Calculated properties

Calculations on a free-standing (101) film of 6 cation layers cut from tetragonal (P42/nmc) HfO2 (indexed on a 3.6 × 3.6 × 5.2 Å cell, bare, doped with 1 Ce for Hf per 45 Å² cell, dopants in the second cation layer) with one-shot HSE06 on r2SCAN+rVV10 orbitals and geometries (remark: not checked against measurements; the doped film is only metastable) yield a solution energy (taking up fluorite CeO2 and giving off monoclinic HfO2) of 0.263 eV per Ce.